r2SCAN meta-GGA predicts that Mg substituting for Nb (7-fold site) in Nb5Te4 (I4/m) (1 in 15) (remark: doubtful: the cells may differ in a second way, such as a distortion that only some of them made, so their differences needn't come from the stated change) has an average distance from the impurity site to the 7 nearest atoms of 2.967 Å.
HISS predicts that SrYAgSTe2 (Cmcm) has a theoretical electronic band gap of 1.9 eV.
M06-SX predicts that neutral Va<sub>In</sub> (site 3 of 5) in In<sub>5</sub>GaP<sub>5</sub>As (No. 25) (calculated in a cell of 24 atoms) has a theoretical largest energy gap near the Fermi level of 0.937 eV and a theoretical HOMO-LUMO gap of 0.000 eV.
optB86b-vdW gives Bi<sub>3</sub>Sb<sub>3</sub>S<sub>2</sub>Te<sub>7</sub> (No. 1) a direction-averaged hole mass m<sub>h</sub> (harmonic mean) of 0.379 m_0.